Computed values

At the DFT (r2SCAN) level, a neutral Fe-on-Mn antisite in MnFeAl2 (space group I-4m2) (36-atom cell) shows a density of states N(E) averaged over approximately E_F ± 0.4 eV of 0.474 states/eV per atom, a spin polarization near E_F of -54.93 %, a cell spin magnetic moment of 47.27 μ_B and a largest atomic spin magnetic moment of 3.211 μ_B.
According to DFT (PBEsol), Y6In2NO (space group Fm-3m) has a density of states N(E) averaged over approximately E_F ± 0.4 eV of 0.465 states/eV per atom.
According to hybrid DFT (HSE06), a neutral aluminum vacancy in tetragonal AlMgZr2 (space group P4/mmm, #123) (36-atom supercell) has a density of states N(E) averaged over approximately E_F ± 0.4 eV of 0.683 states/eV per atom.
According to DFT (PBEsol), a neutral silicon vacancy in hexagonal CSiV2 (space group P63/mmc, #194) (32-atom supercell) has a density of states N(E) averaged over approximately E_F ± 0.4 eV of 0.595 states/eV per atom.
According to DFT (r2SCAN), a substitutional niobium impurity at the indium site in rocksalt InSe (1 out of 16) has a density of states N(E) averaged over approximately E_F ± 0.4 eV of 0.404 states/eV per atom.
At the SCAN+rVV10 level, Ag4Al3 (space group P1) shows a density of states N(E) averaged over approximately E_F ± 0.4 eV of 0.293 states/eV per atom.
According to DFT (PBEsol), a substitutional sulfur impurity at the nitrogen site (site 1 of 2) in hexagonal GaN3Sc4 (space group P63/mmc, #194) (4.17% S-doped) has a density of states N(E) averaged over approximately E_F ± 0.4 eV of 0.256 states/eV per atom.
According to DFT (PBEsol), a substitutional cobalt impurity at the manganese site in Cu3Au-type MnPt3 (11.1% Co-doped) has a density of states N(E) averaged over approximately E_F ± 0.4 eV of 0.887 states/eV per atom, a spin polarization near E_F of 13.63 %, a cell spin magnetic moment of 37.24 μ_B and a largest atomic spin magnetic moment of 3.786 μ_B.
At the r2SCAN+D3(BJ) level, a substitutional lithium impurity at the magnesium site in tetragonal GaMgPt2 (space group I4/mmm, #139) (1 out of 8) shows a density of states N(E) averaged over approximately E_F ± 0.4 eV of 0.213 states/eV per atom.
According to DFT (r2SCAN), neutral antisite iron on the cobalt sublattice (11-fold site) in trigonal Co3Fe2Pt (space group P-3m1, #164) (36-atom supercell) has a density of states N(E) averaged over approximately E_F ± 0.4 eV of 0.666 states/eV per atom, a spin polarization near E_F of -60.53 %, a cell spin magnetic moment of 72.75 μ_B and a largest atomic spin magnetic moment of 3.083 μ_B.
According to DFT (r2SCAN), a substitutional lithium impurity at the iron site (site 1 of 3) in rhombohedral FeGa (space group R-3m, #166) (1 out of 13) has a density of states N(E) averaged over approximately E_F ± 0.4 eV of 0.448 states/eV per atom, a spin polarization near E_F of -54.67 %, a cell spin magnetic moment of 27.93 μ_B and a largest atomic spin magnetic moment of 2.659 μ_B.
According to BEEF-vdW, Ba3Sr3Mg2 (space group C2/m) has a density of states N(E) averaged over approximately E_F ± 0.4 eV of 1.292 states/eV per atom.